First-principles data

Q: What does HSE06 give for Fr4AuBr3 in Cmmm?
A: The theoretical band gap is 3.63 eV.